Calculated properties

Compound	Case	Method	Shortest distance from the molecule's C to the surface's Ru [Å]	Height of the precursor's Hf relative to the undisturbed layer's topmost non-H atom [Å]	net molecular charge in the adsorbed state (Bader partitioning) [e]
bare Ru(0001)	(cyclopentadienyl)tris(dimethylamido)hafnium adsorbed on a full inhibitor layer of diethyl sulfide (bound by Et2S → C2H5S* + C2H5*; 2.5 per nm²), less one molecule per cell,, 1.57 nm² cell	r²SCAN+rVV10	2.19	0.3	-0.25